Crystal, Case, Functional, Remark, "Baseline mean ICOHP per surviving Pd–Pd back bond, prior to modification, surface Pd that goes on to bond 1 added H [eV]", Final-state average ICOHP of the unbroken back bonds to Pd of surface Pd atoms having 1 added H neighbors [eV]
"initially bare Pd(111), after adsorbing 5.1 H per nm²", 0.79 nm² cell, r2SCAN+rVV10, from a provisional projection; its electronic state is in doubt; r2SCAN+rVV10's magnetism here may be an artefact, -0.91, -0.84